Calculated properties

At the r2SCAN meta-GGA level, antimony (#139) (remark: doubtful: it relaxed to a cell whose proportions differ from the given one's by over 8%) shows a density of states within about 0.2 eV of the Fermi level of 0.639 states/eV per atom and a mean Fermi velocity of 14.52 10⁵ m/s.